DFT results

NiAs-type titanium monoselenide
functional: DFT (r2SCAN)
ρ: 6.140 g/cc
average nearest-neighbour interatomic distance: 2.600 Å
cell length a: 3.427 Å
unit-cell parameter c: 6.747 Å
⟨d⟩ from the Se site to its 6 NNs: 2.600 Å
experiment: a = 3.56, c = 6.22 Å (NiAs type (B8))

VNb2WSe8 (space group Pmm2)
functional: r2SCAN+D3(BJ)
ρ: 6.798 g/cc
average nearest-neighbour interatomic distance: 2.538 Å
cell length a: 3.397 Å
b: 12.88 Å
unit-cell parameter c: 5.875 Å
⟨d⟩ from the V site to its 6 NNs: 2.524 Å

AlCo₃ (space group P4/mmm)
functional: DFT (PBEsol)
ρ: 7.734 g/cc
average nearest-neighbour interatomic distance: 2.422 Å
cell length a: 3.929 Å
unit-cell parameter c: 2.834 Å
⟨d⟩ from the Co site to its 12 NNs: 2.541 Å

HgK₂SiSe₄ (space group I-42m)
functional: hybrid DFT (HSE06)
ρ: 4.596 g/cc
average nearest-neighbour interatomic distance: 2.615 Å
cell length a: 8.100 Å
unit-cell parameter c: 6.858 Å
⟨d⟩ from the Si site to its 4 NNs: 2.296 Å

L12 GaFe₃, +2% [110] uniaxial strain
functional: DFT (r2SCAN)
ρ: 8.127 g/cc
average nearest-neighbour interatomic distance: 2.562 Å
minimum distance from Fe to its nearest neighbors: 2.562 Å
longest Fe–X distance (X = first-shell neighbor): 2.626 Å
mean strain normal to the load axis: -0.759 %

PtVNb₂ (space group P4₂/mmc), AFM, alternating (110) planes
functional: DFT (PBEsol)
ρ: 11.29 g/cc
average nearest-neighbour interatomic distance: 2.572 Å

Ca2SmIr (space group Cmcm)
functional: DFT (PBEsol)
ρ: 6.119 g/cc
average nearest-neighbour interatomic distance: 2.864 Å
cell length a: 3.998 Å
b: 12.37 Å
unit-cell parameter c: 9.281 Å
⟨d⟩ from the Sm site to its 2 NNs: 2.762 Å

Ru3Ni (space group Pmm2)
functional: DFT (r2SCAN)
ρ: 11.65 g/cc
average nearest-neighbour interatomic distance: 2.580 Å
cell length a: 2.695 Å
b: 4.182 Å
unit-cell parameter c: 4.578 Å
⟨d⟩ from the Ni site to its 12 NNs: 2.625 Å

Ta2GaSi (space group P63/mmc)
functional: DFT (r2SCAN)
ρ: 10.96 g/cc
average nearest-neighbour interatomic distance: 2.547 Å
cell length a: 3.544 Å
unit-cell parameter c: 12.80 Å
⟨d⟩ from the Si site to its 6 NNs: 2.492 Å

Fe4MnPd2Ni (space group P4/mmm)
functional: DFT (PBEsol)
ρ: 9.189 g/cc
average nearest-neighbour interatomic distance: 2.532 Å
cell length a: 5.120 Å
unit-cell parameter c: 3.791 Å
⟨d⟩ from the Mn site to its 12 NNs: 2.619 Å

KSbN₂ (space group Fd-3m)
functional: DFT (r2SCAN)
ρ: 3.638 g/cc

AlRuCo (space group I4mm)
functional: DFT (PBEsol)
ρ: 8.375 g/cc
average nearest-neighbour interatomic distance: 2.494 Å
cell length a: 2.857 Å
unit-cell parameter c: 9.086 Å
⟨d⟩ from the Ru site to its 14 NNs: 2.700 Å

Al₄Pd₂Mn (space group R-3m), AFM, alternating (10-11) planes
functional: DFT (PBEsol)
ρ: 6.015 g/cc
average nearest-neighbour interatomic distance: 2.537 Å

GaPt₂Fe (space group P4/mmm)
functional: DFT (PBEsol)
ρ: 15.32 g/cc
average nearest-neighbour interatomic distance: 2.681 Å
cell length a: 3.895 Å
unit-cell parameter c: 3.684 Å
⟨d⟩ from the Pt site to its 12 NNs: 2.705 Å

Hg₅PbS₆ (space group P3m1)
functional: DFT (PBEsol)
ρ: 7.237 g/cc
cell length a: 4.186 Å
⟨d⟩ from the Hg site to its 4 NNs: 2.554 Å

BiCuAu₂ (space group Fm-3m)
functional: DFT (r2SCAN)
ρ: 14.21 g/cc
average nearest-neighbour interatomic distance: 2.935 Å
cell length a: 6.779 Å
⟨d⟩ from the Bi site to its 8 NNs: 2.935 Å

Mg₂Pb₂S₃Se (space group R3m)
functional: DFT (PBEsol)
ρ: 5.969 g/cc
average nearest-neighbour interatomic distance: 2.734 Å
cell length a: 3.941 Å
unit-cell parameter c: 39.59 Å
⟨d⟩ from the Mg site to its 6 NNs: 2.677 Å

Pt₂Li₇ (space group P-31m)
functional: DFT (r2SCAN)
ρ: 5.240 g/cc
average nearest-neighbour interatomic distance: 2.600 Å
cell length a: 4.884 Å
unit-cell parameter c: 6.731 Å
⟨d⟩ from the Pt site to its 12 NNs: 2.705 Å

Zn₂Sn₂SeTe₃ (space group R-3m)
functional: DFT (r2SCAN)
ρ: 6.547 g/cc
average nearest-neighbour interatomic distance: 2.941 Å
cell length a: 4.184 Å
unit-cell parameter c: 41.65 Å
⟨d⟩ from the Zn site to its 6 NNs: 2.846 Å

Al₅NiCu₄ (space group P4/mmm)
functional: DFT (r2SCAN)
ρ: 5.885 g/cc
average nearest-neighbour interatomic distance: 2.528 Å
cell length a: 2.945 Å
unit-cell parameter c: 14.57 Å
⟨d⟩ from the Cu site to its 8 NNs: 2.554 Å

NpB2Si (space group R-3m)
functional: DFT (PBEsol)
ρ: 8.172 g/cc
average nearest-neighbour interatomic distance: 2.011 Å
cell length a: 7.313 Å
unit-cell parameter c: 11.32 Å
⟨d⟩ from the Si site to its 2 NNs: 1.946 Å

ZnCuP₂O₇ (space group C2/m)
functional: DFT (r2SCAN)
remark: not the ground state
ρ: 4.229 g/cc
average nearest-neighbour interatomic distance: 1.603 Å
cell length a: 9.535 Å
b: 8.184 Å
unit-cell parameter c: 6.709 Å
β (conventional cell): 114.7 deg

Mg₇Pt (space group Fm-3m)
functional: DFT (r2SCAN)
ρ: 3.859 g/cc
average nearest-neighbour interatomic distance: 3.029 Å
cell length a: 8.566 Å
⟨d⟩ from the Mg site to its 12 NNs: 3.029 Å

Zr₃SnPb₂O₉ (space group P4/mmm)
functional: DFT (r2SCAN)
ρ: 7.323 g/cc
average nearest-neighbour interatomic distance: 2.249 Å
cell length a: 4.157 Å
unit-cell parameter c: 12.47 Å
⟨d⟩ from the Zr site to its 6 NNs: 2.079 Å